Computed values

* GeCl4 adsorbed on hydroxylated α-quartz SiO2(0001) with 9.7 geminal OH groups per nm², molecular adsorbate, areal density 0.70 nm⁻²: r2SCAN+rVV10 net Bader charge on the adsorbate 0.01 e, vacuum level shift on adsorption 0.02 eV
* InGaZnO4 (amorphous, low density, 5.53 g/cm³), O atom (neighbours Ga at 2.00 Å (which has 5 O), In at 2.11 Å (4 O), Zn at 2.14 Å (4 O), In at 2.26 Å (5 O); 2.76 Å from the defect) at an O vacancy (charge +2; the missing O was bonded to 2 In, 1 Ga and 1 Zn; nearest metals Ga at 2.0 Å, Zn at 2.0 Å, In at 2.2 Å, In at 2.7 Å and In at 2.8 Å): HSE06 ΔSCF on r2SCAN geometries (remark: not checked against measurements; a learned potential made the glass; without the cell's charged background, about 0.2 eV higher per unit of positive charge) core-level O 1s binding-energy shift (relative to its element's mean in the defect-free film) 0.44 eV
* wurtzite Al0.67Sc0.33N with B on 16.7% of the cation sites, (0001) film at -2% biaxial strain, one quasi-random Al24Sc16B8N48 cell, uniform polarization reversal through the layered hexagonal structure: r2SCAN+rVV10 spontaneous polarization (half the charge switched along c) 113.2 μC/cm², mean travel of the anions relative to the cations 1.024 Å, effective charge of an anion over its travel -2.95 e
* V_O in amorphous In-Zn-O (In:Zn = 1:2 at. ratio), site average, O bonded to 2×In + 2×Zn: DFT (r2SCAN) (remark: a learned potential made the glass; not checked against measurements) energy relative to the average O site (charge +2) -0.03 eV